DFT results

r²SCAN gives Sr2AuCuP2 [P-6m2] a density of states N(E) averaged over approximately EF ± 0.2 eV of 0.128 states/eV per atom, a G_VRH of 42.02 GPa, a polycrystalline Young's modulus (Hill) of 105.3 GPa, an elastic constant C11 of 147.9 GPa, an elastic constant C12 of 48.21 GPa and an elastic constant C13 of 41.72 GPa.
PET-OMat-S (machine-learned potential) predicts that Mn2Co3Si [P63/mmc, No. 194] has a heat of formation of -0.20 eV atom⁻¹.
r2SCAN+D3(BJ) gives ordered Bi2S1.5Te1.5 [Cm, No. 8] (under biaxial strain of -1.5% in the (0001) plane) an a-axis length of 7.157 Å, a length of lattice vector b of 4.132 Å, a c of 20.29 Å, a crystallographic density Dx of 7.329 g/cc, a mean nearest-neighbour (NN) spacing of 2.942 Å and a shortest Te–X distance (X in the first shell) of 2.999 Å.
GGA-PBEsol predicts that Au3Pd [I4/mmm, No. 139] has a θD^el of 179.0 K.
BEEF-vdW gives Sc4PTeSeS [P2/m, No. 10] a density of states N(E) averaged over approximately EF ± 0.2 eV of 0.486 states/eV per atom.
GGA-PBEsol gives MnAu4Zn3 [I4/mmm, No. 139] an a-axis length of 4.470 Å, a c of 12.32 Å, a crystallographic density Dx of 14.02 g/cc and a mean nearest-neighbour (NN) spacing of 2.702 Å.
r²SCAN gives Pt4Ag3Sn [I4/mmm, No. 139] (under biaxial strain of +1.2% in the (110) plane) (remark: doubtful: the k-mesh, or the interpolation on it, may be too coarse) a density of states N(E) averaged over approximately EF ± 0.2 eV of 0.340 states/eV per atom.
r²SCAN gives KAgCrO4 [I-4, No. 82] (remark: doubtful: it relaxed to a cell whose proportions differ from the given one's by over 8%) a heat of formation of -1.56 eV atom⁻¹.